Computed values

1. ZnNbO3F in C2/m: DFT-r2SCAN 3d orbital population per Zn atom (occupied states) 9.9, centroid of the occupied Zn 3d PDOS (E$_{VBM}$ = 0) -3.86 eV, 4d orbital population per Nb atom (occupied states) 2.5, centroid of the occupied Nb 4d PDOS (E$_{VBM}$ = 0) -3.42 eV, 2p orbital population per O atom (occupied states) 4.9, centroid of the occupied O 2p PDOS (E$_{VBM}$ = 0) -2.28 eV
2. Sr2Pd4GaGe3 in P-4m2: DFT-r2SCAN NN Pd–Ge separation 2.53 angstrom, NN Pd–Ga separation 2.56 angstrom, NN Sr–Pd separation 3.33 angstrom
3. rhombohedral Ir$_2$NiSc$_4$ in R$\bar{3}$m, No. 166: DFT-r2SCAN CIELAB lightness L* 74, CIELAB red-green coordinate a* 5, CIELAB b* 9, chroma (C*$_{ab}$) 11
4. monoclinic BeCl$_4$GaTl in P2$_1$/m, No. 11: r²SCAN+rVV10 calculated E$_{gap}$ 3.34 eV